Computed values

With r2SCAN+rVV10, we obtain for the removal of one surface atom as CH2(g) on bare 2×1-reconstructed diamond(100), dimers symmetric, following hydrogen adsorption to 19.8 × 10¹⁴ cm⁻² (surface area of 1.01 nm² per cell) (remark: not checked against measurements; a rebuilt layer, which a real surface needn't reach; an upper bound; r2SCAN+rVV10's magnetism here may be an artefact) a removal energy (at the easiest site found, with any ligands taken from the surface) of 5.94 eV.

With r2SCAN, we obtain for an Ir adatom on the (111) surface of fcc Ir (unreconstructed surface) (remark: not checked against measurements; uses lower magnetic states in which it wasn't relaxed) a Vineyard attempt frequency of 2.9 THz and a magnitude of the saddle's imaginary frequency of 2.0 THz.

With r2SCAN+rVV10//rev-vdW-DF2, we obtain for SiCl4(ads) → SiCl3(ads) + Cl(ads) on the Mo(110) surface (remark: the same calculation in rev-vdW-DF2 missed its lab check; the saddle is mainly another motion than the bond's breaking; further bonds break past the saddle) an activation barrier from the adsorbed reactant of 0.06 eV and an energy of the transition state relative to the gas-phase reactant of -0.70 eV.

With r2SCAN ΔSCF on r2SCAN+rVV10 geometries, we obtain for a C atom (in C5H2F5O2; bonded to 2 C and O; one of 2 alike) of reacted hexafluoroacetylacetone (enol) (split into C5H2F5O2 (on Ti) and F (on Ti)) on bare TiN(100) (coverage 0.86 per nm²) (remark: its lab check passed, but had no case like this; other products may be lower) a core-level C 1s binding energy (from the Fermi level, calibrated to one measured line) of 287.09 eV.

With r2SCAN, we obtain for Rh on Hf's site in HfZrO4 in Pc (polar orthorhombic phase, Hf and Zr in alternate (001) planes, charge -1) a Bader charge of Hf (one atom 3.8 Å from the defect's centre) of 2.65 e, a Bader charge of Zr (one atom 4.2 Å from the defect's centre) of 2.66 e and a Bader charge of O (one atom 5.0 Å from the defect's centre) of -1.33 e.

With ωB97M(2)//PBE0-D3(BJ), we obtain for the gas-phase reaction ZrCp(NMe2)3 + HF → ZrF(NMe2)3 + CpH (remark: not checked against measurements) a reaction enthalpy at 298 K of -25.0 kJ/mol.

Calculations on the gas-phase ion-pair formation e⁻ + SiCl2(OtBu) → SiCl(OtBu)⁺ + Cl⁻ + e⁻ with B2GP-PLYP-D3(BJ)//ωB97X-D3(BJ) (remark: not checked against measurements) yield a thermochemical threshold energy at 0 K of 7.83 eV.

Calculations on (0001) intrinsic stacking fault of type I1 with an Na interstitial in InN in P63mc (defect charge of +1) with PBEsol on r2SCAN geometries (remark: not checked against measurements) yield a segregation energy (on the lowest site in the fault, negative if bound, from the side of the polar fault on which the guest's energy is lower) of 0.286 eV and a segregation energy (on the lowest site near the fault, negative if bound, from the side of the polar fault on which the guest's energy is lower) of 0.002 eV.